Simulation summary

crystal, symmetry, case, theory, remark, result
Pb5Ge4Si3, "P3m1, no. 156", -, sX-LDA, -, computed band gap 0.00 eV
Mo2Si, "I4/mcm, no. 140", -, DFT (r2SCAN), -, lowest optical phonon at the zone centre (negative if imaginary) 142.4 cm⁻¹
InGeTe2, "R-3m, no. 166", "under uniaxial strain of +1% in the [1-100] direction, other dimensions fixed", DFT-PBEsol, without LO-TO splitting, highest zone-center phonon 145 cm-1
Zr2RhP, "Amm2, no. 38", -, DFT (r2SCAN), -, "density of states within about 0.2 eV of the Fermi level 0.702 states/eV per atom; mean Fermi velocity 3.586 10⁵ m/s; Drude plasma energy (mean over directions) 3.885 eV; resistivity times mean free path, ρλ (mean over directions) 13.10 10⁻¹⁶ Ω m²"
HfIn2Al, "I-4m2, no. 119", -, LAK, -, volume 21.3 Å³/atom
TiNiCuIn, "F-43m, no. 216", -, PET-OMat-S (machine-learned potential), -, shear modulus (Hill average) 43.21 GPa; Young's modulus (Hill average) 116.8 GPa; elastic constant C11 159.5 GPa; elastic constant C12 117.6 GPa; elastic constant C44 69.86 GPa; Poisson's ratio (Hill average) 0.352
LaCr2Si2C, "P4/mmm, no. 123", [001] axis strained uniaxially by -1%, rMS-RPBEl, -, volume 14.3 Å³/atom
In3GaSbAs3, "Amm2, no. 38", (100)-plane biaxial strain: +1.2%, DFT (r2SCAN), -, lattice constant a 4.297 Å; lattice constant b 8.737 Å; lattice constant c 12.38 Å; density 5.435 g/cm³; mean distance to the nearest neighbour 2.592 Å; shortest distance from In to its first shell of neighbours 2.640 Å
K3ClBr2, P-3m1, -, hybrid DFT (HSE06), -, computed band gap 5.64 eV
CsRbSn2O3, "C2, no. 5", -, MACE-MPA-0 (machine-learned potential), -, shear modulus (Hill average) 9.01 GPa; Young's modulus (Hill average) 22.71 GPa; Poisson's ratio (Hill average) 0.260; longitudinal speed of sound in a polycrystal 2.508 km/s; transverse speed of sound in a polycrystal 1.429 km/s; elastic Debye temperature 157.5 K
IrO2, "P42/mnm, no. 136", [110] axis strained uniaxially by +2%, hybrid DFT (HSE06), -, density of states within about 0.2 eV of the Fermi level 0.389 states/eV per atom
GeNbSi2C3Sn, Cm, -, DFT (r2SCAN), -, formation energy 0.33 eV/atom